* thermal ALD of NiSi on Ni/Si-terminated NiSi(111) from NiCp(NO), then SiH4, doses: 10 Pa for 2 s then 100 Pa for 10 s, with 5 s purges: a mean-field microkinetic model on optB88-vdW//rev-vdW-DF2 (worse than guessing on published processes) (remark: this model missed its lab check; the model has no sink for the precursor's carbon, so any that stays limits growth; saturation is unsure, as dense layers rebuild the surface; no growth of NiSi, with solid SiO2 favoured; that may be false, as this functional puts deposition too far uphill) net Ni loading per cycle at T = 400 °C 0.00 atoms/nm², net Si loading per cycle at T = 400 °C 0.00 atoms/nm²
* a-SiO2 with 4.1 surface OH sites per nm², etch step (*O)3SiCl + HF(g) → (*O)2SiClF + *OH (HF breaking the Si-O back bond), four-coordinate Si site, Si-O = 1.61/1.63/1.64 Å and Si-Cl = 2.01 Å in the initial state, 1.64 Å bond dissociates, 1.45 nm² periodic cell: HSE06-D3(BJ)//r2SCAN+rVV10 with a ωB97M-V cluster correction (remark: r2SCAN+rVV10 missed its lab check on barriers; one patch of a glass that a learned potential made; one site of one small amorphous model; the surface is metastable, as it has a lower form) activation barrier relative to the adsorbed reactants 1.45 eV, saddle-point energy relative to the separated-reactant asymptote 0.82 eV, reverse barrier height 2.00 eV